Calculated properties

According to DFT (PBEsol), a substitutional B impurity at the N site (B_{N}) (next to 6 Zr) in Hf2Zr2CN3 (space group R3m, rhombohedral) (1 in 12) has a near-Fermi-level density of states (DOS, window half-width ≈ 0.4 eV) of 0.275 states/eV per atom.